First-principles data

Within r²SCAN+rVV10, a nanosheet of PtS2 [P-3m1, trigonal] (2L) is found to have an electron affinity of 4.85 eV.